At the r2SCAN level, an O atom (bonded to 1 In, 2 Ga and 1 Zn; 2.75 Å from the defect) at an O vacancy holding one H (charge -1; as H on metal; the missing O was bonded to 1 In, 1 Ga and 1 Zn; nearest metals In at 1.5 Å, Ga at 1.6 Å, Ga at 2.6 Å, Ga at 3.5 Å and Ga at 3.6 Å) in InGaZnO4 (amorphous) (remark: such values missed their lab check; a learned potential made the glass; the structure isn't a minimum in HSE06; metals trap two of the electrons, and in HSE06 such forms are almost never as stable as charge +1) shows a quadrupole coupling C_Q of ¹⁷O of 2.63 MHz and a field-gradient asymmetry η of 0.49.